Calculations on monoclinic Co1 Mn1 O6 Se1 [C2/c, monoclinic] with r2SCAN+U yield a saturation magnetic polarisation Js of 0.54 T.

Calculations on orthorhombic Al1 Ga3 Sc4 [Pmm2, orthorhombic] with r²SCAN (remark: metallic, and in good metals electrons carry most of the heat) yield a Pugh ratio (K/G) of 1.75, a vl of 5.73 km s⁻¹, a transverse sound velocity of 3.27 km s⁻¹, an average sound speed v_avg of 3.63 km s⁻¹, a Debye temperature of 397 K and an amorphous limit of the lattice thermal conductivity of 0.92 W/(m·K).

Calculations on Ca(NH3)2(BH4)2 [Pbcn] with r2SCAN+rVV10 yield a hole effective mass along the c axis of 1.4 mₑ, a hole effective mass along [010] of 3.3 mₑ and a m*h,a of 7.0 mₑ.

With r2SCAN+rVV10 shifted to the HSE06 gap, we obtain for trigonal Br6 Rb1 Th1 Tl1 [P-31c, trigonal] a threshold energy for direct absorption of 1 per micrometer of 4.63 eV, a computed blueshift of the absorption onset from the bandgap of 0.11 eV, a threshold energy for direct absorption of 10 per micrometer of 4.96 eV, a linear absorption coefficient (direct transitions, 589 nm) of 0.00 per μm and an ideal PCE at 0.5 μm absorber thickness (direct transitions only) of 0.0 %.